First-principles data

With binary-encounter-Bethe (BEB) theory on Hartree-Fock orbitals with an ωB97M-V threshold, we obtain for gaseous TaF5(PH3) (name: pentafluoro(phosphine)tantalum) (remark: not checked against measurements; Hartree-Fock's electronic state may differ from DFT's) a maximum total ionisation cross section by electron impact of 11.5 Å² and an electron energy E_max at peak ionization cross section of 106 eV.
Calculations on gaseous GeF(NH2)2 (name: diamidofluorogermanium) with binary-encounter-Bethe (BEB) theory on Hartree-Fock orbitals with an ωB97M-V threshold (remark: not checked against measurements) yield a maximum total ionisation cross section by electron impact of 8.69 Å² and an electron energy E_max at peak ionization cross section of 84 eV.